Calculated properties

compound  symmetry  system  method  remark  result
NaCr₅Se₈  C2/m, #12  neutral V_{Se} (site 4 of 4), calculated in a cell of 28 atoms  DFT (PBEsol)  doubtful: it relaxed to a cell whose proportions differ from the given one's by over 8%  net spin moment of the cell 31.87 μB; largest spin moment on one atom 3.294 μB
orthorhombic YAlO₃  -  Pb_{Al}, sublattice concentration 1/8  AM05  -  net spin moment of the cell 1 μB; largest spin moment on one atom 0.268 μB
weberite Ca₂Sb₂O₇  -  Ir_{Sb} (site 1 of 2), sublattice concentration 1/8  DFT (PBEsol)  -  net spin moment of the cell 2 μB
Cd4Zn2S5Se  P3m1  Au substituting for Cd (site 1 of 4), 1 in 12  DFT (PBEsol)  doubtful: the moment doesn't fit the electron count, so bands are partly filled on this k-mesh  net spin moment of the cell 0.556 μB; largest spin moment on one atom 0.099 μB